WAl in P4/nmm / WC / average volume per atom: 15.4 Å^3/atom
ordered In0.6Ga0.4As0.2Sb0.8 in R3m / PET-MAD-S 1.6 (machine-learned potential) / E_form: -0.25 eV atom⁻¹